bare Mo(110) surface, surface Mo atom (bonded to 10 Mo, and to Cl and Al of the adsorbate; 0.1 Å above the adsorbate-free surface's top heavy atom) beside intact adsorbed AlMeCl2, adsorption density 0.89 nm⁻²; r2SCAN+rVV10 (remark: at best metastable, as a reacted form is lower); shortest bond length Mo-Mo 2.69 Å; longest bond length Mo-Mo 3.16 Å; bond length Mo-Cl (to the adsorbate) 2.54 Å; bond length Mo-Al (to the adsorbate) 2.95 Å